Task: estimate the scalar-relativistic CCSD(T) result for an isolated pair of neutral F and Zn atoms (lowest electronic state found, relative to the separate atoms) (remark: not checked against measurements).
Answer: interaction energy ΔE_int at 0.15 Å 9160.2 eV, interaction energy ΔE_int at 0.2 Å 5203.2 eV, interaction energy ΔE_int at 0.25 Å 3277.1 eV, interaction energy ΔE_int at 0.3 Å 2213.9 eV, interaction energy ΔE_int at 0.35 Å 1492.9 eV and interaction energy ΔE_int at 0.4 Å 1023.2 eV

Q: What does r2SCAN give for N on O's site in amorphous In-Ga-Zn oxide (In:Ga:Zn = 4:2:3) (remark: a learned potential made the glass; not checked against measurements, and a related check on crystals missed; a single hole may be bound too weakly)?
A: The standard deviation over sites of the effective correlation energy U is 0.42 eV.

Q: What does r²SCAN-D4//ωB97X-D3(BJ) give for the gas-phase conversion of InCl₃ to In(SiHCl₂)Cl₂ via silylation by SiH₂Cl₂ with release of HCl (remark: not checked against measurements)?
A: The enthalpy change of the reaction at 298 K is 65.9 kJ/mol.

Q: What does r²SCAN + Landauer transport give for W at the Σ11 STGB (boundary plane (113), tilt axis [11̄0]) in fcc Cu (on Cu sites, solute coverage 1.18 atoms/nm²) (remark: this method missed its lab check on pure metals' clean boundaries; may not be converged)?
A: The additional specific resistance due to the solute is 0.395 fΩ m², the areal resistance is 0.460 fΩ m², the electron reflection coefficient R (mean) is 34.3 % and the Landauer conductance per unit area is 0.7458 ×10¹⁵ S/m².

Q: What does r²SCAN with half a core hole give for an O atom (neighbours Ga at 1.82 Å (which has 4 O), In at 2.10 Å (4 O), In at 2.23 Å (5 O); 3.16 Å from the defect) at an O vacancy (charge +2; the missing O was bonded to 1 In and 2 Zn; nearest metals In at 2.3 Å, Zn at 2.5 Å, Zn at 2.8 Å, Ga at 3.2 Å and Ga at 3.4 Å) in low-density amorphous structure of InGaZnO₄ at 4.75 grams per cubic centimetre (remark: such values missed their lab check; a learned potential made the glass)?
A: The ΔE_onset (O K-edge XAS, relative to the same atom without the defect) is -0.98 eV and the O K-edge NEXAFS centroid shift referenced to the same atom without the defect is -0.11 eV.

Q: What does r²SCAN+rVV10 give for the reaction aniline → NHPh* + H* (by N-H scission) on hydroxylated m-ZrO₂(1̄11) surface (4.5 bridging OH/nm²) (1.33 nm² supercell) (remark: this method missed its lab check on barriers; includes a rearrangement of the surface)?
A: The barrier height measured from the adsorbed state is 0.88 eV.

Task: estimate the ωB97X-D3(BJ) result for gaseous pyrazole.
Answer: bond length between N and H 1.005 angstrom

Task: estimate the rev-vdW-DF2//r²SCAN+rVV10 result for the reaction SbH3(g) → SbH2* + H* (dissociative adsorption) at neighbouring atoms of two dimers in one row (bare Ge and bare Ge) on clean Ge(001)-(2×1) surface (2.56 nm² surface cell) (remark: r2SCAN+rVV10 missed its lab check on barriers; a barrierless path may exist).
Answer: ΔE‡ (from the adsorbed state) 0.35 eV, energy of the transition state above the separated reactants -0.29 eV and E_a,rev 1.11 eV

Task: estimate the r²SCAN+rVV10 result for a freestanding (011)-oriented Hf₀.₅Zr₀.₅O₂ thin film 8 cation layers thick, cut from the ferroelectric orthorhombic Pca2_1 phase (c as the polar axis, Hf and Zr alternating plane by plane, 37 Å² slab cell carrying 1 added F⁻ on its positive face and the same number of added H⁺ on its negative face) (remark: not checked against measurements).
Answer: mean bond length of F bound to 1 cation (at the polarization's positive face) 1.91 Å, mean Bader charge of F bound to 1 cation (at the polarization's positive face) -0.69 e, mean bond length of oxygen with 2 cation neighbours on the positively polarised face 1.98 angstrom, mean net Bader charge of O coordinated to 2 metal atoms at the positive polar face -1.25 e, mean bond length of oxygen with 3 cation neighbours on the positively polarised face 2.10 angstrom and mean net Bader charge of O coordinated to 3 metal atoms at the positive polar face -1.29 e

Q: What does ωB97M-V//ωB97X-D3(BJ) give for an intermediate of the gas-phase ligand exchange Nb(N(CH3)2)5 + AlH3 → NbH(N(CH3)2)4 + AlH2(N(CH3)2) (singlet state, after bond formation but before bond cleavage) (remark: not checked against measurements)?
A: The relative enthalpy ΔH at 298 K (isolated reactants taken as zero) is -157.0 kJ/mol.

Task: estimate the rev-vdW-DF2 result for RhCl(PF3)2 adsorbed on Rh(111) precovered with 5.1 H per nm² (1.57 nm² cell) (remark: it may split as it lands).
Answer: net charge of the adsorbed species by Bader analysis -0.26 e, adsorption-induced work function change 0.13 eV and ω_max of the adsorbate (harmonic) 839 cm^-1

Task: estimate the PBEsol on HSE06 geometries result for interstitial H (charge -1; 2.5 Å into the Si from the interface; nearest its centre are H at 0.0 Å, Si at 1.6 Å and O at 2.3 Å) in a stack of SiO2 on Si(001) (model 2) (remark: atoms' shifts narrowly missed their lab check; one small model of the interface).
Answer: change in initial-state Si 2p binding energy caused by the defect at one atom 3.9 Å from its centre -0.31 eV, defect-induced initial-state Si 2p binding-energy shift for one atom 4.0 Å from the defect center (lower-valued of 2 site types at that distance) -0.47 eV, change in Si 2p binding energy on introducing the defect (initial-state model, single atom, higher in value of 2 kinds of site 4.0 Å from the defect centre) -0.28 eV and change in initial-state O 1s binding energy caused by the defect at one atom 4.0 Å from its centre -0.26 eV

Task: estimate the r²SCAN with semicore states result for an O atom (bonded to 2 In and 2 Zn at 1.95 to 2.42 Å) in a-InGaZnO (In:Ga:Zn = 5:1:6) (melt-quench model no. 3, without defects) (remark: such values missed their lab check; a learned potential made the glass).
Answer: oxygen-17 quadrupolar coupling C_Q 2.72 MHz

Task: estimate the PBEsol result for wz-GaN:Mg,Ti with 12.5% Mg and 12.5% Ti as percentages of all cation sites (zero stress, single Ga₃₆Mg₆Ti₆N₄₈ SQS, monodomain state) (remark: not checked against measurements).
Answer: piezoelectric modulus e33 1.10 C/m², piezoelectric modulus e31 -0.45 C/m², piezoelectric modulus e15 -0.24 C/m² and piezoelectric stress constant e31,f of a clamped thin film -0.83 C/m²

Q: What does r2SCAN give for interstitial O at the Σ7 (321)[-111] symmetric tilt grain boundary in CsCl-type NiAl (Γ = 1/0.92 atoms/nm²) (remark: not checked against measurements)?
A: The most negative segregation energy from an interstitial site in bulk NiAl (negative if segregation is favoured) is -1.55 eV.

Q: What does PBEsol on r²SCAN geometries give for the four-layer cubic inclusion on (0001) in Si (P6₃/mmc) (two-interface total) (remark: not checked against measurements)?
A: The fault energy per unit area is -107 mJ/m².

Q: What does LC-ωPBE give for a Si dangling bond (backed by three Si) near the interface of HfO2/SiO2 on Si(001) (model 2) (0.6 Å into the Si from interface 1, the upper (001) face of Si against SiO2, total charge 0, reaction: Si• + H2 → Si-H + H) (remark: one path at one site in one model; the products have a lower arrangement; the same calculation in HSE06 missed its lab check)?
A: The final-state energy relative to the isolated neutral dangling bond and gas-phase H₂ is 0.96 eV.

Q: What does PBE0-D3(BJ) give for the gas-phase reaction TaI3 → TaI2 + I?
A: The length of the Ta-I bond to the dissociating ligand before dissociation is 2.622 angstrom, the sum of Wiberg-Mayer bond orders to the leaving ligand is 1.11, the compliance-based force constant of the bond that breaks is 153 N/m, the q_Bader(leaving ligand) in the reactant is -0.48 e and the D_e to unrelaxed fragments is 368 kJ/mol.

Q: What does ωB97M-V/SMD//B3LYP-D4 with 12 explicit outer waters give for [Hf(C₂H₄NO₂)(OH)₅]²⁻(aq) (pentagonal bipyramidal, singlet, ligand bound by 1 amine N and 1 carboxyl O; ligand, in any protonation state: glycinate)?
A: The total IAO charge on the outer water molecules is -0.91 e.

Q: What does HSE06 give for substrate-free 1L 2H-WS₂ with one Hf adatom (remark: the same atoms are lower as another defect; such sites, shapes and spins missed their lab check)?
A: The net spin magnetic moment (q = +2) is 2 μ_B, the distance from Hf to the nearest S atom, charge state q = +2 is 2.45 angstrom, the Δz of Hf above the outermost atomic plane (q = +2) is 1.60 angstrom, the Q_B(Hf) at q = +2 is 1.55 e, the net spin magnetic moment (q = +1) is 3 μ_B and the distance from Hf to the nearest S atom, charge state q = +1 is 2.53 angstrom.

Q: What does r²SCAN+rVV10 give for the reaction SiH2* → SiH* + H* (decomposition of an adsorbed fragment; the group's H moves to a surface Si atom that is bonded to its site) bridging neighbouring atoms of two dimers in one row (Si and Si) on otherwise clean Si(001)-2×1, with one C atom just under the site (2.36 nm² cell) (remark: this method missed its lab check on barriers; a state with two lone dangling bonds may have a lower, spin-polarized form)?
A: The activation energy is 0.66 eV and the E_a,rev is 0.75 eV.

Task: estimate the ωB97M-V/C-PCM//B3LYP-D4 with no outer waters result for ligand substitution in aqueous medium ([Ta(C₂H₃O₂)(OH)₄(H₂O)] + C₂H₄O₂ ⇄ [Ta(C₂H₃O₂)₂(OH)₃] + 2 H₂O) (ligand, in any protonation state: acetate) (remark: not checked against measurements, and ωB97M-V/SMD's mean absolute error on binding constants is 8.1 log units).
Answer: common logarithm of the reaction equilibrium constant at 25 °C 1.2

Task: estimate the HSE06 on r²SCAN geometries result for an O atom (bonded to 1 In, 1 Ga and 1 Zn; 3.05 Å from the defect) at interstitial H (charge +1; as a hydroxyl; nearest metals Zn at 2.5 Å, In at 2.5 Å, Ga at 2.5 Å, Zn at 2.6 Å and In at 2.7 Å) in a-InGaZnO (In:Ga:Zn = 1:3:2) (remark: such values missed their lab check; a learned potential made the glass).
Answer: oxygen-17 quadrupolar coupling C_Q 5.80 MHz

Task: estimate the PBEsol + Boltzmann transport with a constant mean free path result for SrTl (Pm-3m) (r2SCAN structure) (remark: the same calculation in r2SCAN missed its lab check).
Answer: ordinary R_H (295 K, B → 0) -0.486 ×10⁻¹⁰ m³/C